Computed values

With r²SCAN ΔSCF on r²SCAN+rVV10 geometries, we obtain for a surface Hf atom (bonded to 4 O and 2 F, and to F of the adsorbate; 3.4 Å below the adsorbate-free surface's top heavy atom) beside intact adsorbed WF6 on amorphous HfO2 with 6.7 F atoms/nm² (at a coverage of 0.84/nm²) (remark: its lab check passed, but had no case like this; one small patch, and a learned potential made the glass; the surface is metastable, as it has a lower form; a bond of the surface opens; less sure for a transition metal in a compound) a Hf 4f7/2 CLS relative to the substrate component of 0.91 eV, an initial-state Hf 4f7/2 chemical shift referenced to the substrate signal of 0.70 eV and a final-state component of the Hf 4f7/2 CLS (referenced to the substrate line) of 0.21 eV.